Computed values

According to r2SCAN meta-GGA, tantalum incorporated on the calcium sublattice in powellite (calcium molybdenum oxide) (on 1 of 4 sublattice sites) has a unit-cell parameter c of 11.03 Å, a mean distance between the dopant and its 8 nearest neighbours of 2.132 Å and a relative variation of the volume per atom of -8.844 %.
At the r2SCAN meta-GGA level, sulfur incorporated on the fluorine sublattice in FrRhF$_{6}$ [R-3] (on 1 of 18 sublattice sites) shows a unit-cell parameter c of 8.151 Å, an avg. dopant–NN distance of 2.147 Å and a relative variation of the volume per atom of 3.655 %.